Simulation summary

Compound	Symmetry	System	Method	Remark	Result
O$_8$SnZr$_3$	Immm, #71	-	HSE06	-	hole eff. mass (directional harmonic avg.) 1.790 m_0; SnO$_2$–ZrO$_2$ mixing energy (P42/mnm endmembers as reference) 18.63 meV/atom
cupric sulfate	P2$_1$/m, #11	two-dimensional crystal, 3 ML	r2SCAN+D3(BJ)	not the ground state; doubtful	conduction-band effective mass 3.69 m_0
Mo$_4$S$_4$Se$_3$Te	P1, #1	phosphorus-for-sulfur substitution (site 1 of 4), site fraction 1/8	optPBE-vdW	-	ΔE$_{sub}$ 1.48 eV
AlGa$_6$Y	P4/mmm, #123	neutral gallium-site vacancy (site 1 of 2), supercell size: 64 atoms	r2SCAN	-	average nearest-neighbor outward relaxation at the defect site -0.076 Å; greatest distance moved by any host atom 0.598 Å